Computed values

[GGA-PBE] rhombohedral LuGa2AlO6 (R3), R3 order with 23% unlike pairs: density = 6.870 g/cm³, mean distance to the nearest neighbour = 1.955 Å, lattice constant a = 5.137 Å, lattice constant c = 27.76 Å
[GGA-PBEsol] monoclinic Hg2SSe (Cm): density = 7.805 g/cm³, mean distance to the nearest neighbour = 2.580 Å, lattice constant a = 15.72 Å, lattice constant b = 4.254 Å, lattice constant c = 7.372 Å, β of the conventional cell = 117.9 °
[GGA-PBE] tetragonal BaSrHfSnO6 (I-4): density = 7.205 g/cm³, mean distance to the nearest neighbour = 2.214 Å, lattice constant a = 5.843 Å
[GGA-PBEsol] orthorhombic Hf4CN3 (Cmmm): density = 13.75 g/cm³, mean distance to the nearest neighbour = 2.255 Å, lattice constant a = 6.402 Å, lattice constant b = 9.048 Å, lattice constant c = 3.203 Å, mean distance from the Hf site to its 6 nearest neighbours = 2.264 Å
[r²SCAN] 15R-zinc sulphide, started as R3m (form 2): density = 4.135 g/cm³, mean distance to the nearest neighbour = 2.333 Å, lattice constant a = 3.809 Å, lattice constant c = 46.73 Å, shortest distance from Zn to another atom = 2.332 Å [expt.: a = 3.82, c = 46.8 Å (15R, hexagonal axes); ZnS (phase not stated): density = 4.087 g/cm³ (298 K)]
[GGA-PBEsol] TiP-type molybdenum monocarbide: density = 8.766 g/cm³, mean distance to the nearest neighbour = 2.180 Å, lattice constant a = 2.890 Å, lattice constant c = 11.31 Å, mean distance from the C site to its 6 nearest neighbours = 2.187 Å [expt.: a = 2.932, c = 10.97 Å (γ', TiAs type, 298 K); MoC (hexagonal close-packed): density = 8.88 g/cm³ (theoretical density)]
[GGA-PBE] In5AlSbPAs4 (Pm): density = 5.023 g/cm³, mean distance to the nearest neighbour = 2.615 Å, lattice constant a = 7.541 Å, lattice constant b = 4.330 Å, lattice constant c = 10.66 Å, β of the conventional cell = 90.09 °
[rVV10] hexagonal WMo3Se8 (P-6m2): density = 7.120 g/cm³, mean distance to the nearest neighbour = 2.575 Å, lattice constant a = 3.361 Å, lattice constant c = 26.31 Å, mean distance from the Se site to its 3 nearest neighbours = 2.575 Å
[GGA-PBEsol] monoclinic Pd2Au3In2Sb3 (P2/m): density = 11.05 g/cm³, mean distance to the nearest neighbour = 2.777 Å, lattice constant a = 6.309 Å, lattice constant b = 3.299 Å, lattice constant c = 10.29 Å, β of the conventional cell = 101.1 °
[GGA-PBE] tetragonal RbLaHf2O6 (P4/mmm): density = 7.932 g/cm³, mean distance to the nearest neighbour = 2.229 Å, lattice constant a = 4.132 Å, lattice constant c = 8.307 Å, mean distance from the Hf site to its 6 nearest neighbours = 2.082 Å
[GGA-PBE] cubic Au3NbSe4 (P-43m): density = 7.226 g/cm³, mean distance to the nearest neighbour = 2.554 Å, lattice constant a = 6.125 Å, mean distance from the Au site to its 4 nearest neighbours = 2.611 Å
[r²SCAN] tetragonal Cs2TiBrI5 (I4mm): density = 4.444 g/cm³, mean distance to the nearest neighbour = 3.000 Å, lattice constant a = 8.196 Å, lattice constant c = 11.44 Å, mean distance from the Ti site to its 6 nearest neighbours = 2.729 Å
[GGA-PBE] cubic GaAlO3 (Pm-3m): density = 4.835 g/cm³, mean distance to the nearest neighbour = 1.991 Å, lattice constant a = 3.677 Å, mean distance from the Ga site to its 12 nearest neighbours = 2.600 Å
[r²SCAN] cubic potassium hexabromorhenate(IV), -1.2% biaxial strain in the (001) plane (remark: not the ground state): density = 4.380 g/cm³, mean distance to the nearest neighbour = 2.770 Å, shortest distance from Br to its first shell of neighbours = 2.515 Å, longest distance from Br to its first shell of neighbours = 2.523 Å, strain normal to the (001) plane = 1.202 % [expt.: unstrained K2ReBr6 (J1_1 type, Fm-3m): density = 4.4 g/cm³ (X-ray density)]
[r²SCAN] monoclinic Al2Ta3C5 (C2/m): density = 10.29 g/cm³, mean distance to the nearest neighbour = 2.169 Å, lattice constant a = 9.834 Å, lattice constant b = 4.381 Å, lattice constant c = 6.953 Å, β of the conventional cell = 135.0 °
[GGA-PBE] L12 Pd3Fe (Pm-3m), -1.2% biaxial strain in the (001) plane: density = 10.70 g/cm³, mean distance to the nearest neighbour = 2.716 Å, shortest distance from Fe to its first shell of neighbours = 2.716 Å, longest distance from Fe to its first shell of neighbours = 2.754 Å, strain normal to the (001) plane = 1.505 %